Simulation summary

formula  symmetry  system  theory  remark  result
α-Al₂O₃ (0001) (hydroxylated, bridging OH: 15.3 nm⁻²)  -  C atom (in a molecule with no bond to the surface; bonded to 3 H and O; one of 3 alike) of intact adsorbed SiPh(OMe)3, areal coverage of 0.73 per square nanometer  r²SCAN on r²SCAN+rVV10 geometries  -  Bader charge of C (ground state) 0.45 e; Bader charge of C (with the core hole, counting its charge) -0.59 e; adsorbate's gain of Bader electrons with the core hole (which overstates the charge transfer) 0.06; range of the initial-state C 1s shifts over the like atoms (highest less lowest) 0.23 eV
bare TiN(100) surface  -  C atom (in C4H10N; bonded to 2 H, N and C; one of 2 alike) of the adsorbed product of the step SiH2(NEt2)2 → SiH2(NEt2)* + NEt2*, areal coverage of 0.86 per square nanometer  r²SCAN on r²SCAN+rVV10 geometries  the program warned about the relaxation's electronic state; the product may have lower forms; the hole is probably overscreened in this small cell  Bader charge of C (with the core hole, counting its charge) -0.71 e; adsorbate's gain of Bader electrons with the core hole (which overstates the charge transfer) 0.53
4H-SiC  -  Cl_{C}-B_{Si} pair, 4H polytype, +2 charge state, Si site with 4 C neighbors at 1.88–1.89 Å and C site with 4 Si neighbors at 1.88–1.90 Å  r2SCAN meta-GGA  -  Bader charge of C (mean over 3 atoms 2.1 Å from the defect's centre) -2.60 e; Bader charge of Si (mean over 3 atoms 2.9 Å from the defect's centre) 2.72 e; Bader charge of Si (mean over 5 atoms 3.1 Å from the defect's centre) 2.71 e; Bader charge of C (mean over 4 atoms 3.3 Å from the defect's centre) -2.72 e; Bader charge of Si (mean over 3 atoms 3.7 Å from the defect's centre) 2.73 e; Bader charge of C (one atom 4.2 Å from the defect's centre) -2.73 e
ZrB₂  P6/mmm  Cᵢ, lowest-energy site, C coordinated by 2 B  r2SCAN meta-GGA  -  Bader charge of C -2.50 e; Bader volume of C 10.9 Å³
2×1-reconstructed Si(100) slab with both atoms of every dimer singly F-terminated  -  C atom (in C4H10Al; bonded to 2 H, C and Al; one of 2 alike) of reacted AlEt3 (split into C4H10AlF (with F from the slab, on F) and C2H5 (on Si)), areal coverage of 0.85 per square nanometer  r²SCAN on r²SCAN+rVV10 geometries  other products may be lower  Bader charge of C (ground state) -0.67 e; Bader charge of C (with the core hole, counting its charge) -1.33 e; adsorbate's gain of Bader electrons with the core hole (which overstates the charge transfer) 0.10; range of the initial-state C 1s shifts over the like atoms (highest less lowest) 0.09 eV
hydroxylated monoclinic HfO2(-111), with 2.3 terminal OH and 2.3 bridging OH per nm²  -  C atom (bonded to O and Cr; one of 5 alike) of intact adsorbed Cr(CO)6, coverage 0.76 per nm²  r²SCAN on r²SCAN+rVV10 geometries  a bond of the surface opens  Bader charge of C (ground state) 0.89 e; range of the initial-state C 1s shifts over the like atoms (highest less lowest) 0.50 eV
zinc-blende ZnS(110), with one H2S for each top Zn, a third of them split into SH and H  -  C atom (in C2H6S; bonded to 2 H, C and S) of reacted EtSH (bonded to the surface, from which H2S came loose), coverage 0.82 per nm²  r²SCAN on r²SCAN+rVV10 geometries  the surface is metastable, as it has a lower form; other products may be lower  Bader charge of C (ground state) -0.03 e; Bader charge of C (with the core hole, counting its charge) -1.07 e; adsorbate's gain of Bader electrons with the core hole (which overstates the charge transfer) 0.20
clean Ru(0001)  -  C atom (bonded to O and Co, and to 3 Ru of the surface; one of 4 alike) of intact adsorbed dicobalt hexacarbonyl tert-butylacetylene, areal coverage of 0.63 per square nanometer  r²SCAN on r²SCAN+rVV10 geometries  partly dissociated, with a bond stretched by over 18%  Bader charge of C (ground state) 0.48 e; Bader charge of C (with the core hole, counting its charge) -0.23 e; adsorbate's gain of Bader electrons with the core hole (which overstates the charge transfer) 1.11; range of the initial-state C 1s shifts over the like atoms (highest less lowest) 0.07 eV